Q: What does PET-OMat-S (machine-learned potential) give for W₆Cr₇ in R3̄m, no. 166 (remark: without LO-TO splitting)?
A: The highest-frequency Γ mode without LO–TO splitting is 358 1/cm.

Q: What does DFT (r2SCAN) give for a (1 0 0) slab of BaFe₂PAs in I4mm, no. 107 (d_slab = 5.8 Å) (remark: doubtful: it includes the strain energy of another functional's geometry)?
A: The surface energy per unit area is 1.54 J m⁻².

Q: What does DFT (PBEsol) give for the F_O defect in Ag₄OS in P4̄3m, no. 215 (1 of 4 replaced)?
A: The a-axis length is 5.045 angstrom, the average bond length at the dopant site (4 nearest neighbors) is 2.220 angstrom and the relative change in mean atomic volume is 2.761 %.

Task: estimate the SCAN result for the (11-20) surface of NaLaO2 in R-3m (7.2 Å film).
Answer: conduction band minimum below the vacuum level 0.97 eV